Relaxed structures from a DFT study of interstitial O near the interface of Al2O3 on Ge(001)

They can include metastable forms and reference structures, such as a clean host or a free molecule. Learned potentials proposed many of the starting structures, and made any amorphous part.

A periodic cell (Al52Ge96H4O91), relaxed in r2SCAN:
243
Lattice="11.3521 0 0 0 11.3521 0 0.9681 0.4424 29.8057" pbc="T T T"
O 8.513 8.749 0.075
Ge 4.989 10.66 0.353
Ge 2.027 1.976 0.518
Ge 4.368 4.248 0.482
Ge 7.463 1.456 0.67
Ge 10.53 4.91 0.682
Ge 1.028 6.552 0.792
Ge 7.429 7.464 0.823
Ge 9.859 9.72 0.874
Ge 3.34 0.357 1.892
Ge 5.954 2.96 1.913
Ge 0.22 3.052 1.858
Ge 3.028 5.76 1.936
Ge 5.797 8.887 1.877
Ge 8.805 5.861 2.099
Ge 0.213 8.483 2.074
Ge 8.739 0.079 2.177
Ge 4.399 7.391 3.197
Ge 1.717 10.163 3.206
Ge 10.227 1.593 3.379
Ge 1.672 4.315 3.409
Ge 7.275 4.446 3.382
Ge 4.624 1.627 3.51
Ge 7.288 10.019 3.519
Ge 10.147 7.242 3.613
Ge 5.853 6.032 4.618
Ge 3.043 8.722 4.742
Ge 0.322 0.165 4.764
Ge 3.069 2.958 4.845
Ge 8.743 2.996 4.807
Ge 5.963 0.143 4.923
Ge 0.271 5.754 4.862
Ge 8.726 8.652 4.965
Ge 4.331 4.697 5.972
Ge 1.664 7.26 6.221
Ge 4.499 10.052 6.241
Ge 10.269 10.068 6.234
Ge 7.511 1.443 6.302
Ge 1.707 1.527 6.286
Ge 10.191 4.359 6.264
Ge 7.293 7.189 6.284
O 5.768 3.954 6.69
Ge 0.261 2.95 7.679
Ge 8.762 5.76 7.677
Ge 3.072 5.877 7.674
Ge 0.265 8.63 7.669
Ge 5.924 8.654 7.677
Ge 3.122 11.449 7.69
Ge 8.91 11.424 7.718
Ge 6.248 2.757 7.902
Ge 4.538 1.502 9.14
Ge 10.261 1.537 9.149
Ge 1.693 4.386 9.089
Ge 4.549 7.22 9.096
Ge 10.185 7.197 9.101
Ge 1.705 10.029 9.084
Ge 7.386 10.047 9.103
Ge 7.513 4.34 9.23
Ge 3.088 2.933 10.52
Ge 5.997 5.794 10.477
Ge 11.644 5.801 10.543
Ge 3.114 8.62 10.501
Ge 8.783 8.622 10.54
Ge 0.342 11.464 10.515
Ge 8.894 2.935 10.631
Ge 6.012 11.482 10.566
Ge 4.565 4.376 11.833
Ge 4.522 10.046 11.891
Ge 10.23 10.094 11.891
Ge 1.701 1.502 12.018
Ge 7.447 1.539 12.038
Ge 10.312 4.334 12.015
Ge 7.355 7.188 11.967
Ge 1.7 7.259 11.971
Ge 5.939 3.024 13.32
Ge 3.178 5.767 13.258
Ge 8.838 5.76 13.341
Ge 5.879 8.643 13.321
Ge 11.627 8.75 13.358
Ge 3.156 11.412 13.402
Ge 8.959 11.489 13.434
Ge 11.596 2.845 13.501
Ge 7.362 10.069 14.618
Ge 4.662 1.471 14.74
Ge 1.834 4.303 14.667
Ge 10.201 7.29 14.698
Ge 7.454 4.311 14.786
Ge 4.474 7.192 14.766
Ge 1.644 10.143 14.922
Ge 10.133 1.613 15.165
Ge 11.775 5.864 15.842
Ge 6.463 0.477 15.994
Ge 6.262 6.045 15.998
Ge 8.566 8.56 16.041
Ge 3.127 2.776 16.12
Ge 2.777 8.351 16.16
Ge 7.932 2.466 16.384
Ge 0.574 0.429 16.576
O 7.469 7.224 16.684
O 1.495 7.052 16.837
H 11.048 5.172 17.008
O 1.775 1.901 17.096
O 6.378 3.13 17.383
O 9.106 9.491 17.389
H 5.956 11.512 17.389
O 3.583 9.122 17.471
O 3.592 3.533 17.664
O 5.774 5.839 17.727
O 8.706 2.316 18.066
O 11.717 10.987 18.092
O 6.477 9.145 18.199
Al 5.248 4.215 18.407
Al 1.843 3.136 18.579
Al 0.995 6.75 18.599
Al 6.599 7.339 18.551
Al 4.784 9.17 18.693
O 1.689 5.078 18.817
Al 7.049 2.403 18.987
O 11.412 3.049 18.987
Al 8.348 9.362 18.995
O 5.774 1.271 19.227
O 1.275 8.317 19.206
O 10.752 6.198 19.336
O 8.138 7.566 19.396
Al 11.699 9.77 19.393
Al 9.867 2.21 19.542
O 5.057 7.67 19.58
O 6.608 3.946 19.737
O 4.366 4.768 19.837
O 10.062 9.155 19.842
O 4.454 10.388 19.93
Al 11.199 4.569 20.04
O 7.703 10.647 20.053
O 2.492 2.999 20.232
Al 6.019 11.285 20.226
Al 2.709 4.915 20.343
Al 9.785 7.426 20.332
O 8.105 1.879 20.355
O 10.26 0.686 20.558
O 9.766 3.73 20.687
O 1.355 10.691 20.703
Al 5.623 4.418 21.144
O 2.956 6.566 21.091
Al 3.093 10.47 21.093
O 1.058 4.958 21.291
Al 4.524 7.49 21.272
Al 8.542 11.656 21.357
Al 8.405 3.112 21.614
Al 11.614 0.435 21.659
O 5.652 6.118 21.705
O 11.166 7.373 21.725
O 8.774 6.966 21.82
Al 2.72 2.381 21.88
Al 1.395 6.608 21.932
O 3.446 0.646 22.023
O 3.508 8.984 22.007
O 6.262 11.518 22
O 4.568 3.288 22.07
O 6.242 8.508 22.114
O 0.961 1.89 22.329
O 7.26 4.204 22.347
Al 7.071 6.973 22.286
O 8.812 1.663 22.583
O 8.496 10.331 22.685
Al 4.904 0.597 23.071
Al 10.034 7.099 23.059
Al 6.756 9.863 23.118
O 11.261 10.885 23.162
O 2.572 3.245 23.502
O 1.717 6.701 23.596
Al 4.293 3.455 23.818
Al 3.845 9.062 23.763
O 5.105 10.372 23.874
O 7.391 6.435 23.957
Al 9.751 10.245 23.984
Al 0.892 2.689 24.055
Al 7.108 4.579 24.106
O 10.378 5.779 24.233
O 9.998 8.45 24.183
O 4.824 1.824 24.323
Al 8.859 1.828 24.295
O 10.287 2.889 24.437
O 4.434 7.593 24.383
O 5.301 4.768 24.529
O 7.367 2.756 24.585
O 2.578 10.014 24.64
Al 1.038 10.91 24.564
Al 12.125 5.917 24.727
O 7.135 9.114 24.844
O 9.017 11.563 25.011
O 1.31 1.23 25.062
O 0.871 4.233 25.186
Al 9.927 4.398 25.397
Al 4.897 6.337 25.436
Al 7.641 7.461 25.378
O 11.207 10.066 25.591
O 8.15 4.711 25.682
Al 10.716 8.252 25.945
Al 5.166 1.468 26.066
O 12.012 6.974 26.144
O 6.571 11.729 26.194
Al 7.296 3.24 26.342
Al 6.417 9.97 26.279
O 9.043 7.633 26.416
Al 3.238 10.141 26.365
O 3.715 0.572 26.463
O 6.334 6.879 26.471
O 2.759 3.089 26.662
O 3.762 5.875 26.715
Al 2.117 1.434 26.768
O 5.645 2.981 26.829
Al 8.384 11.677 26.753
O 8.503 2.148 26.934
Al 0.909 3.833 26.962
O 2.754 8.502 26.959
O 4.873 9.595 26.961
O 10.447 4.053 27.053
O 1.687 10.963 27.233
Al 2.139 6.829 27.266
O 7.908 9.956 27.338
Al 11.257 10.57 27.444
O 11.933 2.163 27.501
Al 3.462 4.344 27.611
O 9.976 11.741 27.595
O 10.711 8.901 27.663
Al 10.136 2.277 27.776
O 1.771 5.083 27.871
Al 8.979 8.659 27.951
Al 6.386 6.822 28.277
Al 3.877 8.612 28.433
H 5.475 10.657 28.804
O 6.218 5.187 28.874
O 7.995 7.448 28.896
O 2.614 1.352 28.991
O 2.537 7.328 28.967
Al 2.129 11.033 29.002
H 10.903 5.115 29.113
O 5.247 7.795 29.073
O 11.764 10.795 29.313
O 9.622 2.622 29.445
O 3.937 3.775 29.366
O 3.294 9.914 29.462
O 7.296 0.828 29.603

A periodic cell (Al52Ge96H4O91), relaxed in r2SCAN:
243
Lattice="11.3521 0 0 0 11.3521 0 0.9681 0.4424 29.8057" pbc="T T T"
O 8.502 8.736 0.069
Ge 5 10.567 0.407
Ge 2.043 1.943 0.507
Ge 4.39 4.195 0.456
Ge 7.463 1.413 0.678
Ge 10.573 4.865 0.724
Ge 1.055 6.524 0.798
Ge 7.441 7.436 0.823
Ge 9.858 9.694 0.864
Ge 3.336 0.311 1.881
Ge 5.968 2.927 1.914
Ge 0.277 3.019 1.909
Ge 3.061 5.691 1.905
Ge 5.811 8.793 1.964
Ge 8.829 5.844 2.094
Ge 0.212 8.454 2.059
Ge 8.749 0.048 2.177
Ge 1.727 10.107 3.188
Ge 4.458 7.184 3.256
Ge 10.253 1.54 3.374
Ge 7.331 4.4 3.374
Ge 4.62 1.588 3.489
Ge 1.747 4.293 3.452
Ge 7.304 10.003 3.54
Ge 10.165 7.222 3.618
Ge 3.034 8.568 4.64
Ge 0.342 0.131 4.76
Ge 8.773 2.952 4.789
Ge 5.928 5.858 4.775
Ge 5.933 0.117 4.919
Ge 3.164 2.952 4.899
Ge 0.288 5.723 4.858
Ge 8.746 8.647 4.965
Ge 4.449 9.903 6.082
Ge 1.664 7.226 6.22
Ge 10.223 10.111 6.244
Ge 1.7 1.547 6.258
Ge 7.374 1.56 6.293
Ge 4.553 4.446 6.259
Ge 10.193 4.351 6.256
Ge 7.325 7.219 6.322
Ge 2.935 11.18 7.455
Ge 8.825 0.169 7.697
Ge 0.27 2.964 7.682
Ge 6.033 3.092 7.682
Ge 8.812 5.806 7.674
Ge 3.121 5.854 7.66
Ge 11.562 8.609 7.65
Ge 5.897 8.694 7.673
O 4.347 0.325 8.415
Ge 10.228 1.576 9.131
Ge 1.701 4.415 9.081
Ge 7.449 4.435 9.12
Ge 10.186 7.221 9.115
Ge 4.528 7.261 9.093
Ge 1.601 9.991 9.073
Ge 7.352 10.122 9.102
Ge 4.834 1.758 9.342
Ge 3.075 2.975 10.539
Ge 11.663 5.843 10.537
Ge 5.991 5.857 10.467
Ge 3.11 8.687 10.481
Ge 8.769 8.673 10.516
Ge 11.665 11.5 10.493
Ge 8.829 2.997 10.558
Ge 6.163 0.24 10.702
Ge 4.579 4.418 11.834
Ge 4.532 10.136 11.857
Ge 10.235 10.122 11.889
Ge 1.685 1.525 12.008
Ge 10.279 4.38 11.962
Ge 7.353 7.241 11.959
Ge 1.731 7.3 11.965
Ge 7.561 1.609 12.143
Ge 5.96 3.071 13.333
Ge 3.197 5.806 13.264
Ge 8.835 5.806 13.328
Ge 5.872 8.705 13.296
Ge 11.639 8.774 13.346
Ge 3.152 11.451 13.398
Ge 11.566 2.88 13.466
Ge 9.036 11.516 13.494
Ge 1.822 4.331 14.638
Ge 7.369 10.11 14.609
Ge 4.665 1.512 14.731
Ge 10.204 7.327 14.689
Ge 7.466 4.357 14.794
Ge 4.487 7.244 14.761
Ge 1.647 10.171 14.916
Ge 10.164 1.651 15.195
Ge 11.774 5.893 15.828
Ge 6.464 0.512 15.986
Ge 6.267 6.086 15.994
Ge 8.564 8.594 16.036
Ge 3.124 2.81 16.107
Ge 2.777 8.378 16.159
Ge 7.938 2.498 16.381
Ge 0.591 0.453 16.579
O 7.48 7.254 16.685
O 1.5 7.07 16.829
H 11.051 5.198 16.995
O 1.79 1.92 17.097
O 6.38 3.151 17.379
O 9.105 9.52 17.387
H 5.96 11.545 17.382
O 3.574 9.145 17.476
O 3.592 3.568 17.648
O 5.778 5.866 17.721
O 8.705 2.334 18.065
O 11.725 11.003 18.091
O 6.473 9.163 18.197
Al 5.251 4.239 18.398
Al 1.844 3.153 18.574
Al 0.993 6.761 18.591
Al 6.599 7.36 18.551
Al 4.78 9.185 18.692
O 1.688 5.091 18.813
Al 7.047 2.419 18.984
O 11.411 3.061 18.981
Al 8.351 9.379 18.993
O 5.774 1.284 19.222
O 1.273 8.326 19.201
O 10.75 6.21 19.331
O 8.139 7.585 19.394
Al 11.7 9.781 19.388
Al 9.867 2.221 19.539
O 5.056 7.685 19.579
O 6.608 3.962 19.733
O 4.364 4.779 19.831
O 10.064 9.167 19.839
O 4.452 10.402 19.93
Al 11.197 4.58 20.035
O 7.701 10.659 20.051
O 2.491 3.01 20.226
Al 6.017 11.299 20.223
Al 2.708 4.926 20.339
Al 9.784 7.437 20.33
O 8.103 1.889 20.352
O 10.257 0.694 20.554
O 9.767 3.738 20.686
O 1.353 10.698 20.701
Al 5.62 4.424 21.14
O 2.955 6.573 21.092
Al 3.091 10.477 21.09
O 1.057 4.965 21.286
Al 4.525 7.497 21.269
Al 8.54 11.664 21.354
Al 8.405 3.118 21.612
Al 11.61 0.438 21.656
O 5.65 6.122 21.701
O 11.163 7.378 21.724
O 8.771 6.967 21.814
Al 2.716 2.388 21.874
Al 1.393 6.614 21.931
O 3.441 0.652 22.021
O 3.506 8.99 22.002
O 6.257 11.523 21.998
O 4.563 3.295 22.065
O 6.239 8.509 22.112
O 0.956 1.894 22.325
O 7.257 4.206 22.345
Al 7.069 6.975 22.284
O 8.811 1.667 22.579
O 8.492 10.334 22.68
Al 4.899 0.598 23.068
Al 10.029 7.094 23.056
Al 6.753 9.866 23.114
O 11.256 10.883 23.156
O 2.567 3.247 23.498
O 1.71 6.7 23.596
Al 4.289 3.455 23.814
Al 3.842 9.062 23.758
O 5.101 10.373 23.871
O 7.39 6.433 23.953
Al 9.746 10.241 23.981
Al 0.888 2.684 24.053
Al 7.105 4.577 24.104
O 10.372 5.773 24.23
O 9.988 8.444 24.181
O 4.817 1.824 24.32
Al 8.852 1.825 24.292
O 10.281 2.884 24.44
O 4.432 7.591 24.377
O 5.299 4.766 24.524
O 7.36 2.752 24.584
O 2.573 10.004 24.637
Al 1.033 10.901 24.558
Al 12.119 5.91 24.725
O 7.129 9.112 24.84
O 9.008 11.559 25.006
O 1.305 1.22 25.054
O 0.863 4.227 25.185
Al 9.923 4.392 25.4
Al 4.893 6.335 25.43
Al 7.636 7.46 25.373
O 11.199 10.057 25.583
O 8.145 4.705 25.682
Al 10.708 8.242 25.943
Al 5.155 1.461 26.061
O 12.004 6.961 26.146
O 6.561 11.724 26.193
Al 7.285 3.235 26.341
Al 6.408 9.964 26.276
O 9.036 7.624 26.415
Al 3.232 10.125 26.362
O 3.709 0.558 26.458
O 6.329 6.874 26.466
O 2.753 3.072 26.647
O 3.761 5.859 26.707
Al 8.376 11.669 26.746
Al 2.11 1.419 26.762
O 5.63 2.979 26.824
O 8.488 2.139 26.938
Al 0.905 3.821 26.96
O 2.751 8.483 26.954
O 4.868 9.583 26.963
O 10.442 4.043 27.056
O 1.679 10.947 27.225
Al 2.135 6.81 27.265
O 7.901 9.948 27.331
Al 11.248 10.56 27.436
O 11.925 2.15 27.493
Al 3.472 4.319 27.592
O 9.968 11.732 27.585
O 10.701 8.894 27.658
Al 10.128 2.265 27.773
O 1.779 5.063 27.867
Al 8.969 8.651 27.949
Al 6.382 6.802 28.272
Al 3.87 8.593 28.429
O 6.234 5.159 28.854
O 7.985 7.438 28.897
H 5.527 10.526 28.858
O 2.598 1.335 28.979
O 2.523 7.317 28.965
Al 2.121 11.015 28.994
O 5.229 7.757 29.069
H 10.959 5.036 29.157
O 3.954 3.731 29.343
O 11.756 10.781 29.305
O 9.607 2.589 29.443
O 3.287 9.898 29.455
O 7.299 0.746 29.653

A periodic cell (Al52Ge96H4O91, charge -2), relaxed in r2SCAN:
243
Lattice="11.3521 0 0 0 11.3521 0 0.9681 0.4424 29.8057" pbc="T T T"
O 8.487 8.713 0.033
Ge 5.006 10.6 0.37
Ge 2.029 1.936 0.493
Ge 4.37 4.198 0.463
Ge 7.464 1.414 0.666
Ge 10.573 4.868 0.704
Ge 1.058 6.516 0.8
Ge 7.422 7.413 0.812
Ge 9.844 9.663 0.863
Ge 3.337 0.318 1.866
Ge 5.97 2.932 1.889
Ge 0.277 3.019 1.887
Ge 3.061 5.713 1.933
Ge 5.807 8.828 1.908
Ge 8.84 5.846 2.079
Ge 0.226 8.452 2.053
Ge 8.755 0.041 2.16
Ge 4.425 7.306 3.245
Ge 1.728 10.116 3.207
Ge 7.324 4.411 3.338
Ge 10.27 1.534 3.354
Ge 4.619 1.597 3.476
Ge 1.748 4.274 3.452
Ge 7.301 9.99 3.519
Ge 10.174 7.216 3.613
Ge 5.954 5.979 4.633
Ge 8.807 2.974 4.736
Ge 3.064 8.679 4.744
Ge 0.372 0.158 4.755
Ge 5.949 0.124 4.895
Ge 3.185 2.955 4.909
Ge 0.312 5.73 4.855
Ge 8.765 8.659 4.951
Ge 4.606 4.581 6.083
Ge 7.435 1.545 6.222
Ge 10.211 4.338 6.241
Ge 1.69 7.217 6.245
Ge 4.493 10.026 6.243
Ge 10.253 10.112 6.235
Ge 1.747 1.507 6.294
Ge 7.343 7.202 6.279
Ge 6.161 3.262 7.41
Ge 8.84 5.807 7.643
Ge 8.834 0.152 7.684
Ge 0.284 2.94 7.653
Ge 3.152 5.801 7.65
Ge 5.93 8.644 7.66
Ge 11.588 8.612 7.656
Ge 3.052 11.339 7.698
O 4.717 2.673 8.264
Ge 10.238 1.555 9.119
Ge 1.718 4.34 9.081
Ge 7.476 4.416 9.089
Ge 4.524 7.233 9.087
Ge 10.196 7.206 9.106
Ge 1.632 9.974 9.1
Ge 7.366 10.064 9.074
Ge 4.251 1.323 9.334
Ge 5.967 5.792 10.44
Ge 8.81 2.958 10.533
Ge 11.67 5.8 10.495
Ge 3.083 8.614 10.51
Ge 8.763 8.633 10.508
Ge 6.017 11.506 10.546
Ge 11.642 11.464 10.51
Ge 2.937 2.875 10.657
Ge 4.533 4.346 11.802
Ge 10.253 4.354 11.943
Ge 7.317 7.199 11.938
Ge 4.491 10.078 11.88
Ge 10.193 10.085 11.889
Ge 7.422 1.564 12.022
Ge 1.68 7.233 11.979
Ge 1.561 1.485 12.123
Ge 3.188 5.763 13.239
Ge 5.937 3.059 13.303
Ge 8.821 5.795 13.305
Ge 5.858 8.663 13.306
Ge 11.636 8.772 13.332
Ge 3.119 11.427 13.422
Ge 8.949 11.519 13.41
Ge 11.474 2.878 13.538
Ge 1.808 4.312 14.642
Ge 7.343 10.1 14.602
Ge 4.65 1.509 14.723
Ge 10.195 7.319 14.666
Ge 7.469 4.322 14.775
Ge 4.478 7.183 14.759
Ge 1.614 10.146 14.939
Ge 10.114 1.553 15.21
Ge 11.773 5.898 15.816
Ge 6.449 0.515 15.977
Ge 6.305 6.08 15.98
Ge 8.585 8.609 16.019
Ge 3.147 2.837 16.116
Ge 2.79 8.367 16.141
Ge 7.988 2.458 16.37
Ge 0.636 0.463 16.61
O 7.495 7.272 16.696
O 1.49 7.077 16.835
H 11.053 5.208 16.992
O 1.834 1.963 17.149
H 5.904 11.489 17.341
O 6.413 3.154 17.397
O 9.125 9.516 17.39
O 3.589 9.113 17.479
O 3.632 3.612 17.652
O 5.814 5.868 17.722
O 8.733 2.326 18.089
O 11.752 11.012 18.131
O 6.496 9.175 18.213
Al 5.283 4.247 18.391
Al 6.629 7.362 18.528
Al 1.871 3.174 18.578
Al 1 6.763 18.581
Al 4.798 9.182 18.686
O 1.708 5.103 18.826
Al 7.071 2.426 18.983
O 11.435 3.071 19.006
Al 8.363 9.384 18.986
O 1.284 8.313 19.233
O 5.786 1.309 19.257
O 10.761 6.209 19.339
O 8.156 7.59 19.4
Al 11.718 9.777 19.397
Al 9.887 2.226 19.543
O 5.082 7.686 19.579
O 6.646 3.972 19.748
O 4.394 4.785 19.837
O 10.079 9.172 19.848
O 4.47 10.402 19.927
Al 11.215 4.585 20.046
O 7.722 10.664 20.055
O 2.517 3.027 20.237
Al 6.038 11.302 20.217
Al 2.735 4.938 20.341
Al 9.797 7.442 20.324
O 8.118 1.889 20.366
O 10.277 0.702 20.569
O 9.786 3.743 20.704
O 1.373 10.694 20.72
Al 5.643 4.426 21.138
O 2.982 6.578 21.104
Al 3.113 10.48 21.088
O 1.077 4.976 21.296
Al 4.552 7.501 21.266
Al 8.562 0.319 21.354
Al 8.418 3.12 21.615
Al 11.632 0.442 21.661
O 5.668 6.123 21.711
O 11.18 7.387 21.726
O 8.789 6.967 21.814
Al 2.741 2.395 21.875
Al 1.412 6.628 21.926
O 3.461 0.657 22.02
O 3.528 8.996 22.004
O 6.273 11.512 22.002
O 4.591 3.294 22.072
O 6.258 8.51 22.111
O 0.982 1.897 22.331
Al 7.089 6.975 22.28
O 7.279 4.214 22.352
O 8.823 1.669 22.589
O 8.512 10.336 22.681
Al 4.916 0.597 23.067
Al 10.047 7.098 23.052
Al 6.77 9.87 23.108
O 11.273 10.894 23.164
O 2.592 3.249 23.503
O 1.72 6.713 23.594
Al 4.312 3.452 23.818
Al 3.855 9.066 23.76
O 5.114 10.373 23.873
O 7.407 6.436 23.951
Al 9.764 10.246 23.983
Al 0.913 2.685 24.058
Al 7.119 4.583 24.104
O 10.385 5.774 24.223
O 10.004 8.448 24.176
O 4.833 1.818 24.322
Al 8.864 1.828 24.301
O 10.295 2.886 24.439
O 4.44 7.59 24.37
O 5.313 4.769 24.527
O 7.37 2.756 24.579
O 2.583 10.01 24.636
Al 1.046 10.913 24.571
Al 12.132 5.915 24.719
O 7.143 9.111 24.832
O 9.018 11.558 25.007
O 1.322 1.23 25.067
O 0.88 4.232 25.176
Al 9.932 4.395 25.391
Al 4.897 6.336 25.429
Al 7.645 7.46 25.371
O 11.204 10.063 25.581
O 8.155 4.708 25.679
Al 10.714 8.245 25.938
Al 5.169 1.454 26.065
O 12.01 6.967 26.136
O 6.574 11.717 26.19
Al 7.298 3.234 26.335
Al 6.42 9.958 26.271
O 9.047 7.621 26.405
Al 3.237 10.131 26.365
O 3.719 0.561 26.462
O 6.336 6.87 26.454
O 2.758 3.083 26.654
O 3.759 5.866 26.698
Al 2.127 1.426 26.801
O 5.651 2.967 26.819
Al 8.385 11.663 26.751
O 8.509 2.138 26.911
O 4.872 9.575 26.929
Al 0.908 3.826 26.953
O 10.449 4.051 27.043
O 2.748 8.49 26.951
O 1.681 10.947 27.221
Al 2.135 6.819 27.264
O 7.914 9.938 27.322
Al 11.254 10.556 27.444
O 11.926 2.159 27.492
Al 3.459 4.338 27.606
O 10.712 8.887 27.648
O 9.977 11.732 27.585
Al 10.134 2.268 27.771
O 1.769 5.078 27.852
Al 8.98 8.64 27.959
Al 6.384 6.795 28.264
Al 3.872 8.588 28.426
O 6.187 5.157 28.833
H 5.512 10.582 28.819
O 2.598 1.33 28.94
O 7.991 7.407 28.871
O 2.548 7.304 28.96
O 5.253 7.784 29.046
Al 2.116 11.008 28.998
H 10.952 5.045 29.138
O 3.928 3.74 29.33
O 11.754 10.764 29.301
O 9.602 2.602 29.426
O 3.296 9.901 29.434
O 7.311 0.766 29.593
